DFT results

## H5NI2 (Imm2)
DFT (LDA) results
shear modulus (Hill average): 5.65 GPa
Young's modulus (Hill average): 15.10 GPa
Poisson's ratio (Hill average): 0.336

## KCl3 (R-3m)
DFT-HSE06 results
energy of formation: -1.00 eV/atom

## NaLiZrF6 (P312)
DFT-PBEsol results
volume: 13.5 Å³/atom

## In2Te (C2/m), -3% biaxial strain in the (001) plane
DFT-PBEsol results
density of states within about 0.2 eV of the Fermi level: 0.327 states/eV per atom
energy relative to the unstrained cell: 10.32 meV/atom
mean in-plane stress, positive in tension: -1.627 GPa

## NbRh2 (Fd-3m)
HSE12 results
lowest optical phonon at the zone centre (negative if imaginary): -145.2 cm⁻¹

## RbAu3S2 (P-3m1)
DFT-PBEsol results
lowest optical phonon at the zone centre (negative if imaginary): 43.92 cm⁻¹
mean electronic relative permittivity: 6.602
long-wavelength refractive index (mean over directions): 2.569

## Nb2HfC3 (Immm)
DFT (LDA) results
calculated band gap: 0.00 eV

## Fr2TlInI6 (Fm-3m)
DFT-PBEsol results
mean electronic relative permittivity: 5.979
long-wavelength refractive index (mean over directions): 2.445
birefringence (extraordinary less ordinary index): 0.000

## PbCd2ZnSe4 (Pm), -1.2% biaxial strain in the (001) plane
DFT-HSE06 results
calculated band gap: 1.46 eV

## LaBiAl2O6 (Imm2), +3% uniaxial strain along [100], other dimensions held
SevenNet-0 (machine-learned potential) results
remark: without LO-TO splitting
top optical phonon: 698 cm-1

## Cd6HgS6Se (R3m)
DFT-PBEsol results
energy of formation: -0.57 eV/atom

## B3P2Sb (P-4m2)
DFT-PBEsol results
energy of formation: -0.05 eV/atom